Computed values

thermal ALD of Cu on Cu(111) from Cu(P(CH3)3)(acac), then NH3, then H2 (doses: 10 Pa for 2 s then 100 Pa for 10 s then 100 Pa for 10 s, with 5 s purges, acac: acetylacetonate) was studied in a mean-field microkinetic model on optB88-vdW//rev-vdW-DF2 (worse than guessing on published processes) (remark: this model missed its lab check; the model has no sink for the precursor's carbon, so any that stays limits growth; unlimited, CVD-like growth from an endless supply of gas), where its net Cu deposition per ALD cycle at 100 °C equals 58000 atoms/nm², its net Cu deposition per ALD cycle at 200 °C equals 39000 atoms/nm² and its net Cu deposition per ALD cycle at 300 °C equals 5700 atoms/nm².